DFT results

* β-Si3N4(0001) with 6.0 NH2 and 6.0 NH per nm², reaction Ta-N-H* + AlMe3 → Ta-N-AlMe2* + CH4 (next cycle's ligand exchange; following N-H* + TaCl5 → N-TaCl4* + HCl and then N-TaCl4* + NH3 → N-TaCl3(NH2)* + HCl and then N-TaCl3(NH2)* + NH3 → N-TaCl2(NH2)2* + HCl and then N-TaCl2(NH2)2* + NH3 → N-TaCl(NH2)3* + HCl and then N-TaCl(NH2)3* + NH3 → N-Ta(NH2)4* + HCl; the grafted Ta is bonded to one NH of the surface), 1.50 nm² cell: HSE06-D3(BJ)//r²SCAN+rVV10 (remark: r2SCAN+rVV10 missed its lab check on barriers) largest minimum-to-saddle energy rise 1.25 eV, barrier height measured from the separated reactants -0.49 eV, backward activation energy from the adsorbed product complex 1.93 eV
* (101) surface of α-cristobalite SiO$_{2}$ with a single-silanol density of 4.9 nm⁻², etch step (*NH)SiF(CH3)2 + HF(g) + NH3(g) → *NH2 + NH3(g) + SiF2(CH3)2(g) (HF breaking the last Si-N back bond, with NH3 as the proton's relay), A$_{cell}$ = 1.63 nm²: HSE06-D3(BJ)//r²SCAN+rVV10 (remark: r2SCAN+rVV10 missed its lab check on barriers; a higher saddle may lie on the way; a proton is already shared or passed in the adsorbed state) barrier height ΔE‡ above the adsorbed pre-reaction complex 0.72 eV, overall activation energy (maximum energy rise from any state to any later state, desorption included) 1.13 eV
* Ge(100)-(2×1) slab, one SH plus one H per dimer, every SH on the same row side, etch step (*Ge)2(*GeH)Ge(SH) + HF(g) → (*Ge)(*GeH)GeF(SH) + *GeH (HF breaking the Ge-Ge back bond), site Ge starting with bonds to S at 2.26 Å and to Ge at 2.45, 2.46, 2.50 Å, 1.28 nm² cell: r²SCAN+rVV10 (remark: this method missed its lab check on barriers; a lower path may exist) barrier height measured from the adsorbed state 1.97 eV, E$_{TS}$ − E$_{separated}$ reactants 1.45 eV, E$_{a}$,rev 1.07 eV
* H-terminated Si(111), reaction GeH3SiH3(g) + H* → GeH3* + SiH4(g) (exchange with a surface group; the molecule's Ge atom gives one of its own H atoms to the leaving group, and takes the surface's) at a surface Si atom, A$_{cell}$ = 1.15 nm²: rev-vdW-DF2//r²SCAN+rVV10 (remark: not checked against measurements) intrinsic activation energy (adsorbed state to transition state) 1.38 eV, barrier height measured from the separated reactants 1.13 eV, backward activation energy from the adsorbed product complex 1.64 eV, overall activation energy (maximum energy increase from any state to any later state, including desorption) 1.38 eV